Cd2Zn3S2Te3 (R3m) by HSE06 -> formation energy -0.63 eV/atom
Cs2SeS2 (No. 36), -3% uniaxial strain along [001], other dimensions held by HSE06 -> mean electron effective mass 0.61 m_e
γ-N by HSE06+D3 (remark: doubtful: two programs disagree under rev-vdW-DF2) -> volume 21.0 Å³/atom
In2ScAlO6 (C2/m) by WC -> volume 11.1 Å³/atom
HfAgGe2 (No. 129) by PET-MAD-S 1.6 (machine-learned potential) -> bulk modulus 117 GPa
BaCa3Te4 (No. 65) by MACE-MPA-0 (machine-learned potential) -> shear modulus (Hill average) 22.28 GPa, Young's modulus (Hill average) 55.11 GPa, Poisson's ratio (Hill average) 0.237, longitudinal speed of sound in a polycrystal 3.811 km/s, transverse speed of sound in a polycrystal 2.238 km/s, elastic Debye temperature 224.0 K
HfV2SnS8 (No. 10), on the lattice of TiV2SnS8 by BEEF-vdW (remark: doubtful: it relaxed to a cell whose proportions differ from the given one's by over 8%) -> net magnetic moment 0.15 μB/atom
Ti2Al3Pt3 (No. 166) by BEEF-vdW -> volume 15.6 Å³/atom
RuPd2Si4 (No. 166) by HSE06 -> volume 15.3 Å³/atom
Rh3Cu2 (No. 166) by PBEsol -> bulk modulus 235 GPa
CuAl2PSe2 (No. 119) by r2SCAN (remark: doubtful) -> mean electron effective mass 0.51 m_e
Sc8Ru2ZnCu (No. 139) by BEEF-vdW (remark: doubtful: it includes the strain energy of another functional's geometry) -> formation energy -0.30 eV/atom
Cs2NaMnH6 (P-3m1), -1.5% biaxial strain in the (0001) plane by AM05 -> volume 19.1 Å³/atom
Ca4TiN4 (No. 2), -3% uniaxial strain along [001] by r2SCAN -> mean electron effective mass 0.55 m_e
AgRbK2Cl4 (P2/m) by HSE06 -> density 2.703 g/cm³, mean distance to the nearest neighbour 2.854 Å, lattice constant a 7.577 Å, lattice constant b 4.577 Å, lattice constant c 7.656 Å, β of the conventional cell 107.0 °
fergusonite LaNbO4 (No. 15) by HSE06 -> mean electron effective mass 1.14 m_e
MnP-type ZrTe, at 2 GPa by r2SCAN -> longest distance from Te to its first shell of neighbours 3.063 Å, change in volume -2.089 %
Y12AlSn3 (No. 123) by PBEsol -> volume 26.6 Å³/atom
FeGaO4 (No. 109), +1.6% biaxial strain in the (001) plane, other dimensions held by HSE12s -> net magnetic moment 0.00 μB/atom
Hf2PtS6 (No. 148) by TASK (remark: doubtful) -> hole mass (harmonic mean over directions) 0.662 m_e
NaAl2TaO6 (No. 148) by SCAN (remark: doubtful) -> hole mass (harmonic mean over directions) 2.421 m_e
FeAlGe (No. 129) by SevenNet-0 (machine-learned potential) -> volume 14.5 Å³/atom
Zn4SeTe2S (No. 8) by HSE06 -> calculated band gap 1.83 eV
YCuO3 (No. 167) by r2SCAN -> volume 10.6 Å³/atom